Simulation summary

compound; symmetry; system; functional; result
Ba2SrCu3O6; C2/m; +2.4% biaxial strain in the (100) plane; r2SCAN; "longest O bond length in the first coordination shell 2.011 Å; out-of-plane strain normal to (100) -1.679 %"
Nb2LuLaO8; Cm; biaxially strained by +2% in the (001) plane; r2SCAN; "longest O bond length in the first coordination shell 2.398 Å; out-of-plane strain normal to (001) -1.416 %"